DFT results

When the (101) surface of Ba4LuYGa2O10 [P-1] is calculated with r²SCAN, the E_surf is 1.02 J/m^2.